Simulation summary

F-exchanged hydroxylated wurtzite ZnO(0001) (initially 5.6 bridging OH per nm², 5.5 OH per nm² converted to F), removal of one surface atom as ZnF2(g), 1.08 nm² supercell / r²SCAN+rVV10 (remark: not checked against measurements; an upper bound; the polar slab has an unscreened field) / E_removal (easiest site found, any ligands from the surface): 4.14 eV
hydrolytic scission of the Si–N linkage of Si(OSiH3)2(NH2)-NHSiH3, a molecular model of silicon oxynitride, facilitated by H3PO4 in aqueous medium, 3 additional explicit water molecules, 1 M etchant, associative mechanism / r²SCAN-D4/SMD//B3LYP-D4 (remark: this method missed its lab check) / reactant-complex free energy at 25 °C, referenced to the free reactants: 3.9 kJ/mol / relative Gibbs energy of TS1 (Si-O formation, 25 °C, separated reactants taken as zero): 14.3 kJ/mol / G(first intermediate, adduct) − G(separated reactants) at 25 °C: -26.7 kJ/mol / Gibbs free energy of the second transition state (H transfer) relative to the separated reactants at 25 °C: 9.2 kJ/mol / ΔG(IM2) relative to isolated reactants (adduct, T = 25 °C): -20.2 kJ/mol / Gibbs free energy of TS3 (Si-O bond formation) relative to the separated reactants at 25 °C: 7.7 kJ/mol
gas-phase reaction BiMe2(SiH3) → BiMe2 + SiH3 / a collision-limit estimate on r²SCAN-D4//PBE0-D3(BJ) (remark: not checked against measurements) / log10 of an upper bound on the high-pressure rate constant in s⁻¹ at 200 °C: -4.7 / log10 of an upper bound on the high-pressure rate constant in s⁻¹ at 300 °C: -0.8 / log10 of an upper bound on the high-pressure rate constant in s⁻¹ at 400 °C: 1.9
polar Pca2₁ phase of HfO2 with 6.25 cat.% Dy and compensating vacancies on 1.56% of O sites, stress-free, one Hf30Dy2O63 SQS, homogeneous ferroelectric reversal along the tetragonal-mediated path / r²SCAN+rVV10 (remark: this method missed its lab check; the tetragonal structure is distorted; real films switch at far lower fields) / E_c,int from the path's maximum slope, forward direction: 16.5 MV/cm / intrinsic coercive field for backward switching, from the steepest slope of the energy path: 12.6 MV/cm
wurtzite Al0.67Sc0.33N with Y on 8.33% of the cation sites, (0001) film at -3% biaxial strain, one quasi-random Al28Sc16Y4N48 cell / r²SCAN+rVV10 / density: 3.689 g/cc / effective frequency of polar phonons polarised perpendicular to c: 597 cm-1 / effective polar phonon frequency for E ∥ c: 507 cm-1
the gas-phase dissociative ionization e⁻ + GaCl2(OCH2CF3) → GaCl2⁺ + OCH2CF3 + 2 e⁻ / ωB97M-V//ωB97X-D3(BJ) (remark: not checked against measurements) / E_th (thermochemical, 0 K): 11.87 eV
amorphous ternary oxide containing indium and gallium in a mole ratio of 3 to 1, O atom (bonded to 4 In at 2.08 to 2.23 Å), quenched structure 3, no defects / r2SCAN meta-GGA (remark: such values missed their lab check; a learned potential made the glass) / C_Q (e²qQ/h) of ¹⁷O: -2.32 MHz / electric field gradient asymmetry parameter: 0.35
ruthenium monosilicide (RuSi) (space group Pm-3m), Si-on-Ru antisite defect (Si_Ru) / r²SCAN + dilute-defect thermodynamics (remark: not checked against measurements) / effective defect formation energy in the stoichiometric compound at low temperature: 2.86 eV